- GaAlS₂ (gallium aluminum sulfide) in R3m: r2SCAN+rVV10 calculated band gap 1.8 eV
- LiBaAs in P-6m2: hybrid DFT (HSE06) calculated band gap 1.2 eV
- Ga₃RhO₆ (gallium rhodium oxide) in R3̄: hybrid DFT (HSE06) calculated band gap 3.7 eV
- AlAgTeS in I2₁2₁2₁: G0W0 with spin-orbit coupling calculated band gap 2.2 eV